{"compound": "triclinic Zn4Sn4O11", "space_group": "P1", "method": "r2SCAN", "average volume per atom [A^3/atom]": 12}
{"compound": "tetragonal Cs2MgCl4", "space_group": "I4/mmm", "method": "r2SCAN", "enthalpy of formation [eV per atom]": -2.3}
{"compound": "monoclinic Tl2Ti4O9", "space_group": "C2/m", "method": "r2SCAN", "calculated electronic band gap [eV]": 3.1}
{"compound": "monoclinic Cu2GeTe2S", "space_group": "Cc", "method": "r2SCAN", "modulus of rigidity [GPa]": 25, "Young modulus [GPa]": 67}